r2SCAN gives Ni$_{2}$AgAl$_{3}$ (space group #65) an atomic volume of 13.1 Å³ per atom. PBEsol predicts that PbAg2S2 (space group P-3m1) (on the lattice of BaAg2S2) has a lowest Γ-point phonon frequency excluding acoustic modes (imaginary reported as negative) of -35.35 cm-1. r2SCAN gives TiSi3C4 (space group R3m) an atomic volume of 11.0 Å³ per atom. r2SCAN predicts that VAu (space group #129) (remark: doubtful) has a ⟨v$_{F}$⟩ of 3.635 10⁵ m/s. r2SCAN gives LaYH$_{4}$ (space group #129) (2 + 2 superlattice) an atomic volume of 13.4 Å³ per atom. LDA predicts that Tl3TeI (space group C2/m) has a hole effective mass (harmonic mean over directions) of 0.349 m₀. Stillinger-Weber (force field) predicts that Cd3Zn3S2Te4 (space group P3m1) has a C$_{44}$ of 23.39 GPa, a VRH Poisson's ratio of 0.309, a speed of sound (longitudinal, polycrystalline) of 3.969 km s⁻¹, an aggregate shear-wave velocity V$_{S}$ of 2.086 km s⁻¹ and a Debye temperature from elastic constants of 229.2 K. PBEsol gives MgPbZnSe$_{3}$ (space group #156) a lowest Γ-point phonon frequency excluding acoustic modes (imaginary reported as negative) of 11.82 cm-1, an average ε$_{∞}$ of 7.286 and a directionally averaged long-wavelength refractive index of 2.699. r2SCAN gives HfNbC2 (space group R-3m) (+3% biaxial strain in the (11-20) plane, other dimensions held) a λ$_{e}$-ph of 0.888 and an electron mean free path λ (300 K) of 3.159 nm. r²SCAN+SOC gives Co2GaGe (space group Fm-3m) a magnetic moment per atom of 0.36 Bohr magnetons per atom. WC gives Mn2Au3Cu (space group P4/mmm) a magnetic moment per atom of 0.00 Bohr magnetons per atom. PBEsol predicts that CaAl2O4 (space group P21/m) (-0.8% biaxial strain in the (001) plane) has a lowest Γ-point phonon frequency excluding acoustic modes (imaginary reported as negative) of 157.1 cm-1. PBEsol predicts that Nb2GaSb3 (space group P-4m2) has a B$_{0}$ of 127 GPa. PBEsol+DMFT gives Nb$_{2}$VCN$_{2}$ (space group #8) a maximum dynamically screened moment of a d shell in the paramagnetic state of 0.208 μ_B, a maximum instantaneous local moment of a d shell of 1.714 μ_B and a m*/m$_{band}$ of 1.177. AM05 gives K4Pd2S3O3 (space group Cm) (remark: doubtful: it includes the strain energy of another functional's geometry) a mixing enthalpy with respect to C2/m K$_{2}$PdO$_{3}$ and C2/m K$_{2}$PdS$_{3}$ of 69.75 meV per atom. r2SCAN gives Al$_{4}$AsSbBi$_{2}$ (space group #10) (at 1 GPa) (remark: without LO-TO splitting) a highest optical phonon frequency at Γ of 280 cm-1.